Computed values

transition-state theory on HSE06-D3(BJ)//r2SCAN+rVV10 predicts that the reaction O-SiH2(SiH3)* + NH3 → O-SiH2(NH2)* + SiH4 (co-reactant's ligand exchange; following O-H* + Si3H8 → O-SiH2(SiH3)* + SiH4; the grafted Si is bonded to one O of the surface) on (101) surface of α-cristobalite SiO2 with 4.9 Q³ silanols per nm² (1.63 nm² surface cell) (remark: r2SCAN+rVV10 missed its lab check on barriers; a higher saddle may lie on the way) has a log10 of the rate constant of crossing the barrier in s⁻¹ (from the adsorbed state, 300 °C) of -1.9 and a log10 of the rate constant of crossing the barrier in s⁻¹ (from the adsorbed state, 400 °C) of 0.1.

DFT-HSE06 gives an O vacancy near the interface of HfSiO4 on Si(001) (7.1 Å into the amorphous HfSiO4 from interface 1, the upper (001) face of Si against HfSiO4, total charge +1, reaction: H in the O vacancy → the vacancy + H on a nearby anion) (remark: one path at one site in one model; not checked against measurements) a forward barrier of 2.63 eV.

r2SCAN ΔSCF on r2SCAN+rVV10 geometries gives a C atom (in C4H10Al; bonded to 3 H and C; C-C 1.53 Å) of the adsorbed product of the step O-H* + AlEt3 → O-AlEt2* + C2H6 on OH-terminated amorphous Ta2O5 (4.7 OH nm⁻²) (at a coverage of 0.79/nm²) (remark: not checked against measurements; one small patch, and a learned potential made the glass; the surface is metastable, as it has a lower form; the product may have lower forms) a core-level C 1s binding-energy shift (relative to C bonded to 3 H and C in gaseous AlEt3) of -1.17 eV, an initial-state part of the C 1s shift (relative to C bonded to 3 H and C in gaseous AlEt3) of -0.15 eV and a final-state (screening) part of the C 1s shift (relative to C bonded to 3 H and C in gaseous AlEt3) of -1.02 eV.

rev-vdW-DF2 with HSE06 band edges predicts that Pb on B's site in Al7BN8 [Cm] (an ordered alloy, with the pure elements as reservoirs) (remark: not converged with the cell's size; not checked against measurements) has a formation energy with Fermi level in mid gap of 3.77 eV and a most stable charge with Fermi level in mid gap of 1 e.

DFT-HSE06 gives missing O atom near the interface of amorphous Y2O3 with amorphous SiO2 (0.7 Å from interface 1 in a-Y2O3, coordinated by 1 Si and 3 Y) (remark: one site in one model; shallow levels aren't counted; a nearby site is lower; a lower state of another sort isn't counted; a lower structure may be missing) a stable charge with the Fermi level at the VBM of amorphous Y2O3 of 2 e and a stable charge with the Fermi level at the CBM of amorphous Y2O3 of 0.00 e.

RPBE//rev-vdW-DF2 gives the surface reaction RhCl3* → RhCl2* + Cl* over MnP-structured RhSi(011), Si-terminated, axes b < a < c, with a preadsorbed Rh density of 20.2 per nm² (1.58 nm² surface supercell) (remark: the saddle is mainly another motion than the bond's breaking; the clean surface's value is doubtful) an energy of the transition state less that on the clean surface, both relative to the gas of -1.10 eV.

DFT-HSE06 predicts that an N atom (bonded to 1 Ge at 1.80 Å and 3 Ga at 2.00 to 2.08 Å; bonded to the added Ge; 1.5 Å into the GaN from the interface at the Ga face (0001) of GaN) at a Ga dangling bond (backed by three N) with Ge in place of the Ga (charge +2; 1.3 Å into the GaN from the interface at the Ga face (0001) of GaN) in a stack of Al2SiO5/GaN(0001) (remark: one small model of the interface) has an intrinsic-atomic-orbital (IAO) charge of N (ground state) of -0.84 e.

DFT-HSE06 gives Cl_O-Mg_Zr in monoclinic zirconia (ground-state configuration in each charge state) (remark: it may have changed its form; not checked against measurements) a change in formation energy at -2% biaxial strain in the (001) plane (charge -1, Fermi level at the valence band top) of 245 meV.